First-principles data

At the DFT-PBEsol level, the band of the B-O stretch of O bonded to B and Si (mixed with the B-O stretch of O bonded to B and Hf; one mode per cell) at the reacting site after the step B-O-H* + HfCl4 → B-O-HfCl3* + HCl (earlier: BCl3 binds at O-H and loses Cl as HCl, then H2O replaces the grafted group's Cl with OH, releasing HCl (twice)) on α-cristobalite SiO2(101) with 4.9 single silanols per nm² (1.6 nm² cell) (remark: not checked against measurements; the product may have lower forms; rough, from few k-points) shows an infrared intensity (per cell, summed over both in-plane directions) of 690 km/mol.